| Compound | Symmetry | Method | Calculated bandgap energy [eV] |
|---|---|---|---|
| In₃VF₆ | P1, no. 1 | r2SCAN+U | 1.60 |
| CdFeS₂ | R-3m, no. 166 | HSE06 hybrid DFT | 1.67 |
| K₂BaI₄ | Cc, no. 9 | r2SCAN+rVV10 | 4.31 |
| NaCaFe4P4 | Cmmm | r2SCAN+rVV10 | 0.00 |